Relaxed structures from a DFT study of P on N's site at the threading edge (a-type) dislocation in GaN (P63mc)

They can include metastable forms and reference structures, such as a clean host or a free molecule. Learned potentials proposed many of the starting structures, and made any amorphous part.

The defect in the dipole's cell (Ga340N339P), relaxed in r2SCAN:
680
Lattice="27.1075 0 -0.0001 1.6682 27.6389 -0.0003 0 0 10.3674" pbc="T T T"
Ga 19.454 0.196 0.003
Ga 22.817 0.209 -0.001
Ga 16.054 0.344 0.004
Ga 26.223 0.369 0.001
Ga 12.662 0.531 0.003
Ga 2.523 0.552 0.001
Ga 5.918 0.704 0.001
Ga 9.277 0.699 0.002
Ga 14.46 3.101 -0.001
Ga 7.605 3.47 0.001
Ga 13.757 17.24 0.001
Ga 10.714 17.376 0
Ga 18.433 19.763 0
Ga 15.407 19.969 0.007
Ga 12.322 20.109 0.003
Ga 6.059 20.159 -0.001
Ga 9.197 20.174 0.001
Ga 17.366 22.622 0
Ga 14.097 22.796 0.002
Ga 7.613 22.914 0
Ga 10.852 22.896 0.001
Ga 22.823 25.067 0.007
Ga 19.313 25.224 0.005
Ga 26.286 25.268 0.003
Ga 15.919 25.405 0.005
Ga 2.581 25.457 0.001
Ga 5.937 25.596 0
Ga 9.254 25.638 0.001
Ga 12.568 25.569 0.002
Ga 21.253 19.168 0.089
N 18.029 8.44 1.946
N 21.159 8.382 1.945
N 24.296 8.414 1.944
N 27.408 8.54 1.943
N 14.937 8.583 1.945
N 3.332 8.762 1.936
N 11.922 8.802 1.935
N 6.153 9.167 1.888
N 9.109 9.193 1.885
N 19.638 11.187 1.937
N 22.704 11.164 1.935
N 16.601 11.326 1.939
N 25.757 11.266 1.935
N 1.649 11.487 1.935
N 13.612 11.544 1.937
N 4.58 11.796 1.921
N 10.682 11.829 1.921
N 7.628 11.933 1.916
N 21.177 13.925 1.923
N 24.209 13.979 1.924
N 18.162 14.054 1.931
N 27.189 14.217 1.931
N 15.189 14.296 1.938
N 3.05 14.484 1.931
N 12.217 14.529 1.935
N 6.091 14.641 1.93
N 9.172 14.654 1.931
N 19.69 16.737 1.917
N 22.696 16.656 1.904
N 25.637 16.933 1.923
N 16.751 17.04 1.937
N 1.505 17.199 1.933
N 13.764 17.26 1.942
N 4.547 17.362 1.937
N 7.632 17.425 1.939
N 10.719 17.39 1.94
N 21.224 19.375 1.873
N 24.029 19.627 1.906
N 18.378 19.748 1.932
N 26.981 19.906 1.93
N 15.391 19.984 1.947
N 2.94 20.069 1.94
N 12.317 20.117 1.947
N 6.06 20.161 1.944
N 9.196 20.178 1.946
N 19.454 0.171 1.972
N 22.825 0.197 1.967
N 16.058 0.31 1.967
N 26.224 0.337 1.964
N 2.523 0.519 1.964
N 12.667 0.498 1.967
N 5.918 0.682 1.97
N 9.278 0.677 1.971
N 17.818 2.93 1.963
N 21.136 2.885 1.962
N 24.465 2.936 1.961
N 0.73 3.072 1.962
N 14.46 3.072 1.964
N 4.146 3.265 1.967
N 11.059 3.271 1.968
N 7.605 3.46 1.982
N 19.518 5.63 1.956
N 22.774 5.624 1.955
N 16.253 5.715 1.958
N 26.052 5.698 1.957
N 2.272 5.854 1.961
N 12.941 5.879 1.962
N 5.688 6.126 1.973
N 9.532 6.154 1.972
P 21.153 22.091 2.048
N 24.917 22.497 1.952
N 17.383 22.592 1.964
N 28.212 22.698 1.951
N 4.368 22.837 1.952
N 14.095 22.785 1.958
N 7.613 22.904 1.954
N 10.851 22.887 1.956
N 22.847 25.093 1.98
N 19.337 25.181 1.973
N 26.293 25.242 1.967
N 2.584 25.428 1.96
N 15.93 25.369 1.968
N 12.571 25.548 1.965
N 5.938 25.574 1.961
N 9.254 25.619 1.963
Ga 19.469 2.027 2.593
Ga 22.81 2.042 2.593
Ga 16.107 2.154 2.593
Ga 26.18 2.172 2.593
Ga 12.72 2.341 2.595
Ga 2.475 2.354 2.596
Ga 5.903 2.538 2.599
Ga 9.302 2.536 2.599
Ga 21.144 4.729 2.591
Ga 17.866 4.774 2.591
Ga 24.429 4.776 2.591
Ga 0.644 4.905 2.592
Ga 14.556 4.91 2.591
Ga 4.035 5.098 2.597
Ga 11.175 5.11 2.596
Ga 7.6 5.324 2.634
Ga 19.576 7.47 2.591
Ga 22.738 7.463 2.591
Ga 25.895 7.534 2.591
Ga 16.433 7.554 2.592
Ga 1.906 7.675 2.593
Ga 13.336 7.702 2.593
Ga 4.927 7.887 2.593
Ga 10.333 7.912 2.592
Ga 21.166 10.215 2.589
Ga 24.26 10.248 2.589
Ga 18.08 10.275 2.591
Ga 15.037 10.423 2.591
Ga 27.324 10.377 2.589
Ga 3.22 10.6 2.586
Ga 12.046 10.64 2.587
Ga 6.136 10.958 2.586
Ga 9.132 10.979 2.586
Ga 19.639 13.01 2.586
Ga 22.708 12.987 2.583
Ga 25.762 13.094 2.585
Ga 16.609 13.158 2.589
Ga 1.645 13.326 2.584
Ga 13.63 13.386 2.587
Ga 4.609 13.607 2.588
Ga 10.663 13.638 2.589
Ga 7.634 13.73 2.588
Ga 21.176 15.734 2.573
Ga 24.234 15.792 2.578
Ga 18.147 15.874 2.585
Ga 15.191 16.136 2.589
Ga 27.201 16.053 2.581
Ga 3.068 16.311 2.587
Ga 12.206 16.354 2.591
Ga 6.103 16.457 2.589
Ga 9.167 16.471 2.591
Ga 22.672 18.461 2.558
Ga 19.736 18.555 2.57
Ga 25.587 18.764 2.575
Ga 16.815 18.873 2.592
Ga 1.452 19.033 2.586
Ga 13.813 19.094 2.594
Ga 4.521 19.189 2.588
Ga 10.74 19.218 2.592
Ga 7.63 19.251 2.59
Ga 23.482 21.344 2.643
Ga 18.879 21.487 2.622
Ga 26.643 21.714 2.581
Ga 15.664 21.802 2.584
Ga 2.776 21.893 2.584
Ga 12.44 21.946 2.589
Ga 6.006 21.99 2.587
Ga 9.225 22.008 2.589
Ga 21.072 24.318 2.613
Ga 24.63 24.312 2.594
Ga 17.576 24.429 2.593
Ga 28.045 24.517 2.589
Ga 14.203 24.619 2.592
Ga 4.294 24.667 2.589
Ga 7.604 24.739 2.59
Ga 10.893 24.723 2.591
Ga 22.822 26.948 2.595
Ga 19.389 27.036 2.588
Ga 26.227 27.077 2.593
Ga 15.989 27.213 2.593
Ga 2.527 27.258 2.593
Ga 5.918 27.414 2.593
Ga 12.605 27.393 2.593
Ga 9.263 27.465 2.593
Ga 7.638 8.449 2.716
N 21.144 4.742 4.549
N 17.869 4.789 4.549
N 24.426 4.79 4.548
N 0.638 4.927 4.55
N 16.442 7.55 4.537
N 19.579 7.471 4.538
N 22.736 7.465 4.538
N 25.888 7.533 4.536
N 1.889 7.666 4.531
N 13.358 7.69 4.531
N 4.896 7.862 4.521
N 10.371 7.884 4.52
N 7.643 8.154 4.509
N 21.164 10.207 4.531
N 24.263 10.238 4.53
N 18.076 10.264 4.532
N 15.033 10.406 4.532
N 27.332 10.36 4.529
N 3.232 10.578 4.525
N 12.04 10.62 4.526
N 6.154 10.913 4.504
N 9.12 10.937 4.502
N 19.63 12.998 4.523
N 22.711 12.975 4.521
N 16.599 13.145 4.528
N 25.777 13.074 4.522
N 1.667 13.301 4.525
N 13.617 13.365 4.53
N 4.629 13.581 4.519
N 10.65 13.614 4.521
N 7.638 13.708 4.516
N 21.17 15.718 4.505
N 24.25 15.77 4.508
N 18.14 15.869 4.521
N 27.223 16.023 4.52
N 15.186 16.12 4.532
N 3.087 16.289 4.526
N 12.197 16.335 4.531
N 6.112 16.441 4.526
N 9.165 16.456 4.528
N 22.703 18.419 4.47
N 19.73 18.562 4.495
N 25.61 18.722 4.506
N 16.837 18.874 4.535
N 1.463 19.014 4.529
N 13.819 19.079 4.539
N 4.528 19.179 4.534
N 7.633 19.243 4.536
N 10.741 19.208 4.538
N 23.49 21.333 4.546
N 26.652 21.717 4.543
N 15.662 21.807 4.548
N 2.779 21.899 4.543
N 12.441 21.948 4.548
N 6.008 21.996 4.544
N 9.226 22.012 4.546
N 19.468 2.046 4.558
N 22.806 2.056 4.557
N 16.106 2.185 4.555
N 26.179 2.202 4.554
N 2.476 2.388 4.558
N 12.718 2.373 4.559
N 5.905 2.561 4.568
N 9.301 2.558 4.568
N 14.563 4.931 4.55
N 4.031 5.125 4.559
N 11.18 5.135 4.559
N 7.604 5.333 4.592
N 18.893 21.58 4.581
N 20.993 24.291 4.597
N 24.612 24.336 4.565
N 17.559 24.463 4.561
N 28.039 24.546 4.554
N 14.2 24.638 4.557
N 4.293 24.69 4.552
N 10.893 24.738 4.554
N 7.605 24.756 4.552
N 22.799 26.938 4.57
N 19.382 27.076 4.555
N 26.222 27.107 4.559
N 15.984 27.248 4.558
N 2.528 27.293 4.555
N 5.92 27.441 4.558
N 12.602 27.418 4.56
N 9.264 27.487 4.559
Ga 24.036 19.618 5.138
Ga 19.452 0.197 5.186
Ga 22.816 0.207 5.187
Ga 16.05 0.352 5.188
Ga 26.222 0.368 5.185
Ga 12.66 0.534 5.186
Ga 2.523 0.552 5.185
Ga 5.918 0.704 5.185
Ga 9.276 0.699 5.185
Ga 21.137 2.904 5.182
Ga 17.818 2.954 5.183
Ga 24.463 2.956 5.182
Ga 0.729 3.103 5.182
Ga 14.459 3.104 5.182
Ga 4.146 3.299 5.183
Ga 11.057 3.306 5.182
Ga 7.604 3.471 5.184
Ga 19.521 5.64 5.179
Ga 22.773 5.635 5.179
Ga 16.258 5.726 5.178
Ga 26.047 5.71 5.178
Ga 2.264 5.868 5.174
Ga 12.947 5.892 5.172
Ga 5.689 6.152 5.17
Ga 9.527 6.184 5.168
Ga 18.032 8.434 5.181
Ga 21.159 8.379 5.18
Ga 24.295 8.411 5.18
Ga 27.404 8.53 5.18
Ga 14.943 8.57 5.181
Ga 3.325 8.742 5.18
Ga 11.933 8.78 5.179
Ga 6.188 9.111 5.16
Ga 9.082 9.137 5.157
Ga 19.634 11.177 5.18
Ga 22.707 11.156 5.179
Ga 16.595 11.312 5.181
Ga 25.766 11.252 5.179
Ga 1.661 11.465 5.177
Ga 13.604 11.523 5.179
Ga 4.602 11.767 5.174
Ga 10.664 11.8 5.175
Ga 7.631 11.909 5.173
Ga 21.176 13.915 5.176
Ga 18.155 14.045 5.181
Ga 24.221 13.965 5.177
Ga 27.209 14.193 5.174
Ga 15.177 14.276 5.18
Ga 3.07 14.461 5.177
Ga 12.201 14.506 5.181
Ga 6.1 14.624 5.178
Ga 9.167 14.638 5.179
Ga 22.703 16.638 5.168
Ga 19.698 16.736 5.176
Ga 25.656 16.91 5.169
Ga 16.749 17.029 5.184
Ga 1.518 17.177 5.177
Ga 13.756 17.239 5.185
Ga 4.555 17.348 5.18
Ga 7.634 17.414 5.182
Ga 10.714 17.376 5.184
Ga 18.419 19.754 5.205
Ga 26.972 19.888 5.173
Ga 15.404 19.969 5.191
Ga 2.937 20.063 5.18
Ga 12.32 20.109 5.188
Ga 6.059 20.159 5.183
Ga 9.197 20.174 5.185
Ga 24.883 22.476 5.154
Ga 17.324 22.632 5.204
Ga 28.206 22.708 5.172
Ga 4.366 22.85 5.181
Ga 14.087 22.796 5.187
Ga 7.612 22.914 5.183
Ga 10.849 22.896 5.184
Ga 22.822 25.061 5.204
Ga 19.29 25.254 5.204
Ga 26.283 25.266 5.187
Ga 15.913 25.411 5.188
Ga 2.581 25.457 5.184
Ga 5.937 25.596 5.184
Ga 9.253 25.638 5.185
Ga 12.565 25.571 5.186
Ga 21.27 19.248 5.3
Ga 20.469 22.551 5.301
N 26.219 0.333 7.148
N 2.522 0.519 7.148
N 17.818 2.93 7.147
N 21.135 2.883 7.145
N 24.459 2.928 7.146
N 0.728 3.07 7.146
N 14.457 3.078 7.147
N 19.519 5.63 7.14
N 22.773 5.623 7.139
N 16.253 5.716 7.142
N 26.05 5.696 7.141
N 2.27 5.853 7.145
N 12.94 5.882 7.145
N 18.03 8.442 7.13
N 21.159 8.383 7.129
N 24.295 8.414 7.128
N 27.407 8.539 7.127
N 14.938 8.586 7.129
N 3.332 8.76 7.119
N 11.923 8.804 7.119
N 6.153 9.167 7.072
N 9.109 9.194 7.069
N 19.639 11.191 7.12
N 22.703 11.167 7.119
N 16.604 11.332 7.123
N 25.756 11.267 7.119
N 1.65 11.484 7.118
N 13.614 11.547 7.121
N 4.58 11.795 7.104
N 10.683 11.829 7.105
N 7.629 11.933 7.1
N 21.178 13.934 7.107
N 24.208 13.983 7.108
N 18.168 14.07 7.116
N 27.192 14.21 7.114
N 15.193 14.303 7.122
N 3.051 14.482 7.115
N 12.218 14.53 7.118
N 6.092 14.64 7.114
N 9.173 14.654 7.115
N 22.692 16.67 7.085
N 19.707 16.778 7.099
N 25.648 16.914 7.105
N 16.76 17.058 7.124
N 1.507 17.195 7.117
N 13.767 17.261 7.125
N 4.549 17.361 7.12
N 7.634 17.424 7.122
N 10.72 17.39 7.124
N 21.26 19.517 7.097
N 24.074 19.567 7.064
N 18.394 19.798 7.123
N 26.992 19.901 7.116
N 15.393 19.988 7.131
N 2.946 20.07 7.123
N 12.317 20.117 7.131
N 6.062 20.161 7.128
N 9.197 20.177 7.13
N 20.533 22.477 7.142
N 24.959 22.499 7.118
N 28.231 22.703 7.129
N 4.373 22.839 7.135
N 14.08 22.789 7.143
N 7.614 22.905 7.138
N 10.847 22.888 7.14
N 2.584 25.429 7.144
N 5.937 25.575 7.145
N 9.253 25.621 7.147
N 12.565 25.552 7.148
N 19.447 0.167 7.154
N 22.807 0.172 7.154
N 16.048 0.325 7.152
N 12.662 0.505 7.151
N 5.918 0.683 7.154
N 9.276 0.679 7.155
N 4.145 3.265 7.151
N 11.057 3.275 7.152
N 7.604 3.461 7.165
N 5.688 6.126 7.157
N 9.532 6.156 7.156
N 17.317 22.621 7.151
N 22.798 25.017 7.17
N 19.283 25.228 7.159
N 26.285 25.234 7.152
N 15.91 25.386 7.15
Ga 22.667 18.475 7.73
Ga 19.765 18.614 7.736
Ga 18.914 21.593 7.725
Ga 20.97 24.237 7.735
Ga 19.47 2.023 7.776
Ga 22.802 2.028 7.775
Ga 16.104 2.162 7.778
Ga 26.177 2.169 7.777
Ga 12.717 2.346 7.779
Ga 2.474 2.354 7.779
Ga 5.903 2.538 7.783
Ga 9.301 2.538 7.782
Ga 21.144 4.727 7.774
Ga 17.867 4.775 7.774
Ga 24.426 4.77 7.774
Ga 0.642 4.903 7.775
Ga 14.555 4.914 7.775
Ga 4.035 5.098 7.781
Ga 11.174 5.112 7.78
Ga 7.599 5.324 7.818
Ga 19.577 7.471 7.775
Ga 22.738 7.463 7.774
Ga 25.894 7.533 7.775
Ga 16.434 7.555 7.776
Ga 1.905 7.674 7.776
Ga 13.336 7.704 7.777
Ga 4.928 7.886 7.777
Ga 10.333 7.913 7.776
Ga 21.165 10.216 7.772
Ga 24.259 10.248 7.772
Ga 18.081 10.278 7.774
Ga 15.039 10.427 7.774
Ga 27.324 10.376 7.773
Ga 3.221 10.598 7.77
Ga 12.048 10.642 7.771
Ga 6.136 10.958 7.77
Ga 9.133 10.979 7.769
Ga 19.64 13.016 7.769
Ga 22.706 12.99 7.767
Ga 25.76 13.094 7.768
Ga 16.615 13.168 7.771
Ga 1.647 13.322 7.768
Ga 13.634 13.389 7.771
Ga 4.61 13.606 7.771
Ga 10.664 13.638 7.773
Ga 7.635 13.73 7.772
Ga 21.176 15.745 7.758
Ga 24.23 15.796 7.759
Ga 18.162 15.898 7.764
Ga 27.209 16.041 7.766
Ga 15.2 16.145 7.773
Ga 3.072 16.308 7.771
Ga 12.209 16.355 7.775
Ga 6.105 16.456 7.773
Ga 9.168 16.47 7.774
Ga 25.623 18.727 7.768
Ga 16.835 18.9 7.778
Ga 1.466 19.029 7.77
Ga 13.818 19.094 7.777
Ga 4.526 19.188 7.772
Ga 10.741 19.217 7.775
Ga 7.632 19.25 7.774
Ga 26.695 21.712 7.768
Ga 15.651 21.809 7.775
Ga 2.788 21.893 7.769
Ga 12.434 21.946 7.774
Ga 6.009 21.99 7.771
Ga 9.224 22.008 7.773
Ga 24.619 24.299 7.781
Ga 17.55 24.446 7.773
Ga 28.045 24.52 7.772
Ga 14.195 24.622 7.775
Ga 4.294 24.668 7.772
Ga 7.603 24.739 7.774
Ga 10.891 24.724 7.775
Ga 22.794 26.906 7.775
Ga 19.376 27.052 7.781
Ga 26.22 27.07 7.776
Ga 15.982 27.223 7.777
Ga 2.526 27.259 7.776
Ga 5.917 27.415 7.776
Ga 12.602 27.396 7.777
Ga 9.262 27.466 7.777
Ga 7.639 8.449 7.9
Ga 23.739 21.239 7.852
N 22.717 18.406 9.639
N 19.468 2.045 9.741
N 22.805 2.056 9.739
N 16.108 2.18 9.741
N 26.179 2.202 9.737
N 2.476 2.388 9.742
N 12.719 2.371 9.744
N 21.144 4.741 9.732
N 17.869 4.788 9.733
N 24.426 4.79 9.731
N 0.638 4.927 9.733
N 14.563 4.929 9.734
N 4.031 5.125 9.743
N 11.181 5.134 9.743
N 16.442 7.549 9.72
N 19.579 7.47 9.722
N 22.736 7.464 9.721
N 25.888 7.532 9.719
N 1.889 7.666 9.714
N 13.358 7.689 9.715
N 4.896 7.862 9.705
N 10.371 7.884 9.704
N 7.643 8.154 9.693
N 21.164 10.207 9.714
N 24.263 10.238 9.713
N 18.075 10.264 9.715
N 15.032 10.405 9.715
N 27.332 10.36 9.712
N 3.232 10.579 9.709
N 12.04 10.62 9.71
N 6.154 10.914 9.687
N 9.12 10.937 9.686
N 19.629 12.996 9.706
N 22.711 12.973 9.704
N 16.597 13.142 9.71
N 25.778 13.074 9.705
N 1.666 13.302 9.709
N 13.617 13.365 9.713
N 4.629 13.582 9.703
N 10.65 13.614 9.704
N 7.638 13.708 9.7
N 21.17 15.716 9.69
N 24.254 15.767 9.689
N 18.134 15.862 9.699
N 27.221 16.026 9.705
N 15.186 16.122 9.715
N 3.086 16.289 9.709
N 12.198 16.336 9.715
N 6.112 16.442 9.71
N 9.165 16.456 9.712
N 19.708 18.537 9.655
N 25.598 18.73 9.7
N 16.842 18.879 9.719
N 1.46 19.015 9.713
N 13.821 19.08 9.723
N 4.527 19.179 9.718
N 7.633 19.244 9.72
N 10.742 19.208 9.722
N 23.492 21.34 9.685
N 18.933 21.581 9.704
N 26.647 21.72 9.728
N 15.678 21.807 9.742
N 2.777 21.899 9.728
N 12.446 21.948 9.733
N 6.008 21.996 9.728
N 9.228 22.013 9.73
N 21.002 24.271 9.707
N 24.611 24.336 9.748
N 17.566 24.46 9.749
N 28.039 24.545 9.737
N 14.203 24.637 9.741
N 4.293 24.689 9.735
N 10.895 24.738 9.738
N 7.605 24.756 9.736
N 22.797 26.937 9.747
N 19.388 27.064 9.75
N 26.222 27.107 9.741
N 15.986 27.245 9.744
N 2.527 27.293 9.739
N 5.92 27.441 9.742
N 12.603 27.417 9.744
N 9.264 27.486 9.743
N 5.905 2.561 9.752
N 9.301 2.558 9.752
N 7.604 5.333 9.776
Ga 20.613 22.464 10.236
Ga 6.188 9.111 10.344
Ga 9.082 9.137 10.341
Ga 21.137 2.904 10.366
Ga 17.819 2.953 10.366
Ga 24.463 2.957 10.365
Ga 0.729 3.103 10.366
Ga 4.146 3.299 10.366
Ga 11.057 3.305 10.366
Ga 19.521 5.64 10.363
Ga 22.773 5.635 10.363
Ga 16.258 5.725 10.361
Ga 26.047 5.71 10.361
Ga 2.264 5.868 10.357
Ga 12.947 5.891 10.356
Ga 5.689 6.152 10.354
Ga 9.527 6.184 10.351
Ga 18.031 8.434 10.364
Ga 21.159 8.379 10.364
Ga 24.295 8.41 10.363
Ga 27.405 8.529 10.364
Ga 14.942 8.569 10.365
Ga 3.325 8.742 10.364
Ga 11.933 8.78 10.363
Ga 19.634 11.176 10.364
Ga 22.707 11.155 10.363
Ga 16.594 11.31 10.364
Ga 25.766 11.252 10.363
Ga 1.661 11.466 10.361
Ga 13.604 11.523 10.362
Ga 4.602 11.768 10.357
Ga 10.664 11.8 10.358
Ga 7.631 11.909 10.356
Ga 21.176 13.912 10.36
Ga 18.152 14.04 10.363
Ga 24.222 13.962 10.36
Ga 27.208 14.194 10.36
Ga 15.177 14.277 10.363
Ga 3.07 14.461 10.361
Ga 12.201 14.506 10.365
Ga 6.1 14.624 10.362
Ga 9.167 14.638 10.363
Ga 22.707 16.628 10.355
Ga 19.688 16.72 10.36
Ga 25.653 16.912 10.358
Ga 16.75 17.03 10.364
Ga 1.517 17.178 10.361
Ga 4.555 17.348 10.365
Ga 7.633 17.414 10.366
Ga 24.015 19.617 10.355
Ga 26.97 19.89 10.361
Ga 2.936 20.062 10.366
Ga 24.88 22.488 10.364
Ga 28.205 22.709 10.365
Ga 4.365 22.849 10.366
